First-principles data

RuNiSi2 (Pmn21) / r2SCAN / unit-cell edge length a: 3.033 Å / b-axis lattice constant: 5.421 Å / cell length c: 6.197 Å / mass density: 7.037 g/cm3 / mean distance to the closest neighbouring atom: 2.333 Å / shortest interatomic distance d_min: 2.332 Å
ordered CoSi0.75Ge0.25 (R3) / SevenNet-l3i5+D3(BJ) (machine-learned potential) / mean atomic volume: 10.9 Å^3/atom
β-copper(I) iodide (P63mc), zinc-for-copper substitution, on 1 of 18 sublattice sites / LAK (remark: doubtful) / total spin magnetic moment of the cell: 0.999 Bohr magnetons
A15 V3Ge, indium-for-germanium substitution, on 1 of 8 sublattice sites / PBEsol (remark: doubtful) / N(E) within ~0.4 eV of EF: 1.158 states/eV per atom
Ca4Sb2Se (P-6m2) / PW91 / theoretical energy gap: 1.12 eV
ZnPb (Pm-3m), neutral missing zinc atom, supercell size: 32 atoms / PBE / mean outward displacement of first-shell atoms from the defect site: -0.012 Å / maximum host-atom displacement Δr_max: 0.057 Å
ScNbP2Br2 (Pm), 2D sheet, 2-layer stack / LDA (remark: doubtful) / VBM depth below vacuum: 5.87 eV
4H-silver, (0001) face, t_film = 11.7 Å / LDA (remark: doubtful: it includes the strain energy of another functional's geometry) / γ_surf: 1.18 J m-2; vs measured: Ag (Fm-3m): mean surface energy = 1.14 J/m² (crystal-vapor)
ordered Cd0.5Mg0.5S0.5Se0.5 (P3m1), (11-20) face, t_film = 8.3 Å / HSE06@PBE / conduction band minimum below the vacuum level: 3.66 eV
InAlO3 (R32), neutral interstitial fluorine, supercell size: 40 atoms / PBEsol+D3 / total spin magnetic moment of the cell: 1 Bohr magnetons / maximum site-projected spin moment: 0.673 Bohr magnetons
galena (lead sulfide) (Fm-3m), indium-for-lead substitution, In doping level: 12.5% / LDA (remark: doubtful) / total spin magnetic moment of the cell: 0.445 Bohr magnetons / maximum site-projected spin moment: 0.115 Bohr magnetons
ordered ZnSi0.25Ge0.75N2 (P1) / PBE+D3(BJ) / conduction-band effective mass: 0.24 m_0